Formula	System	Method	Remark	Result
CH4 adsorption on the bare tetragonal-phase SrTiO3(001) slab, TiO2 termination	0.83 intact molecules per nm²	r2SCAN+rVV10	the real surface's reconstruction is left out	E_ad (negative values indicate attraction to the surface) -0.26 eV
O-site Cl in amorphous In-Zn mixed oxide ([In]:[Zn] = 1:3)	where the host O atom was bonded to In at 2.08, 2.11 and 2.35 Å and to Zn at 2.15 Å	r²SCAN	a learned potential made the glass; not checked against measurements; one site in one model; includes a lasting rearrangement of the glass	reaction energy ΔE for V_O (charge 0) + ½Cl2 → filled site (charge +1) with E_F at the conduction band minimum (negative if favourable) -1.85 eV; reaction energy ΔE for V_O (charge +2) + ½Cl2 → filled site (charge +1) with E_F at the conduction band minimum (negative if favourable) -0.89 eV
initially adsorbate-free p(2×2) asymmetric-dimer Si(100) slab with Cl added at an areal density of 10.2 nm⁻²	one impact of a neutral 15 eV Ar atom, impinging normally, impact parameters 1.55 Å (Cl, 0.7 Å below the top) and 1.81 Å (Cl, 1.9 Å below the top), slab 0 K, depth below the host's uppermost atom, negative if above	r2SCAN molecular dynamics	one trajectory, not a mean	distance from the projectile to the nearest atom at 1.3 fs 3.68 Å; distance from the projectile to the nearest atom at 8.9 fs 3.10 Å; distance from the projectile to the nearest atom at 16.6 fs 2.57 Å; distance from the projectile to the nearest atom at 24.6 fs 2.16 Å; distance from the projectile to the nearest atom at 29.9 fs 2.07 Å; distance from the projectile to the nearest atom at 33.6 fs 2.12 Å
zincblende cadmium telluride	P substitutional on Cd (P_{Cd}), best-case growth conditions for incorporation, μ_P = 0 eV and μ_Cd = -1.03 eV with the elemental standard states as zero	r2SCAN+rVV10 with HSE06 band edges	not checked against measurements	energy of formation for net charge +1 with the electron chemical potential at the VBM 1.09 eV; energy of formation for net charge -1 with the electron chemical potential at the VBM 3.82 eV; formation energy with the Fermi level at midgap 1.88 eV
single Ir adatom on monolayer h-BN under 3% of biaxial tension	-	HSE06+D3(BJ)//r2SCAN+rVV10	the same calculation in r2SCAN+rVV10 missed its lab check on metal adatoms; functionals disagree on its spin	atomic adsorption energy with respect to the isolated atom (negative means binding) -0.946 eV
bixbyite yttrium oxide	Zr substitutional on Y (Zr_{Y}), at the Y site with 6 O neighbors (average distance 2.28 Å), spin moment 0 μB in the +1 charge state and 1 μB in the 0 charge state, with the +1 charge state in a metastable structure	HSE	from an extrapolated curve; such values missed their lab check	relaxation energy in charge state 0, from the equilibrium geometry of charge state +1 1.04 eV; S (q = 0, from the q = +1 geometry) 25
HCHO adsorbate on the Mo(110) slab with a pre-existing adlayer of 2.3 Cp rings/nm²	lateral cell area: 1.75 nm²	optB88-vdW//rev-vdW-DF2	the same calculation in rev-vdW-DF2 missed its lab check on clean surfaces	adsorption energy, with more negative values meaning stronger binding -2.32 eV
PbTiO3(001) thin-film capacitor (polar tetragonal P4mm phase) with Co-terminated CoAl(001) electrodes at zero bias (short circuit)	TiO2-terminated bottom, PbO-terminated top, 16 cation monolayers, CsCl-prototype CoAl electrodes strained to match the film, abrupt single-domain supercell, polarization pointing toward the top electrode	RPBE on r2SCAN+rVV10 geometries	not checked against measurements; carriers spilled into the film in r2SCAN+rVV10, so barriers and fields reflect a pinned band edge, not the interface	E_⊥ in the film (normal to the film plane, negative if opposing P) -3.0 MV/cm
a-InGaZnO (In:Ga:Zn = 5:1:6)	Zn atom (bonded to 4 O; 2.41 Å from the defect) at interstitial H (charge -1; as a hydroxyl; nearest metals Zn at 2.4 Å, Zn at 2.4 Å, Zn at 2.4 Å, Ga at 2.6 Å and In at 2.7 Å)	r²SCAN	such values missed their lab check; a learned potential made the glass; it may ionize in a larger cell; metals trap two of the electrons, and in HSE06 such forms are almost never as stable as charge +1; includes a lasting rearrangement of the glass	⁶⁷Zn C_Q -16.5 MHz; asymmetry parameter η of the electric field gradient tensor 0.46
Al(CH3)2 adsorbed on the CH3CH(CH3)O-precovered Al-terminated Al3Ti(110) surface (3.6 CH3CH(CH3)O/nm²)	lateral cell area: 1.4 nm²	r2SCAN+rVV10//rev-vdW-DF2	the same calculation in rev-vdW-DF2 missed its lab check on clean surfaces; the layer rearranges into a higher form than its reference, and a lower one may exist; an adsorbed state may be short-lived	energy of formation from Al(s), CH4(g) and H2(g) 0.59 eV; coverage-induced change in adsorption energy from the clean surface (positive if weaker) 0.09 eV
Si3H8* → SiH3SiHSiH3* + H* on Ni/Si-terminated NiSi(111) with 1.9 EtCp/nm² preadsorbed	lateral cell area: 1.54 nm²	harmonic transition-state theory on RPBE//rev-vdW-DF2	-	log10 of the reverse reaction rate per site in s⁻¹ at unit coverages and 300 °C -2.8; decadic logarithm of the reactive sticking coefficient at 300 °C in the absence of blocking by the layer -12.7
a-InGaZnO (In:Ga:Zn = 1:4:1)	O atom (of a hydroxyl; neighbours Ga at 1.91 Å (which has 4 O), Zn at 2.19 Å (4 O), In at 2.37 Å (6 O); H at 0.989 Å; 0.99 Å from the defect) at interstitial H (charge +1; as a hydroxyl; nearest metals Ga at 2.3 Å, Zn at 2.3 Å, Ga at 2.4 Å, Ga at 2.5 Å and In at 2.8 Å)	HSE06 on r2SCAN geometries	such values missed their lab check; a learned potential made the glass	¹⁷O quadrupole coupling C_Q (eQV_zz/h) -4.71 MHz; asymmetry parameter η of the electric field gradient tensor 0.56